According to r2SCAN+rVV10, CdZnHg2SeTe3 (Cm) (remark: doubtful: it includes the strain energy of another functional's geometry) has an energy of mixing from CdHg3SeTe3 and CdZn3SeTe3 in the R3m structure of 2.584 meV/atom.